First-principles data

Within rev-vdW-DF2, cyclo[C(CHCH₂)CHCHCHCHCH](ads) on Ru(0001) is found to have a shortest bond from adsorbate C to surface Ru of 2.14 Å and a longest C-C bond length within the adsorbate of 1.46 Å.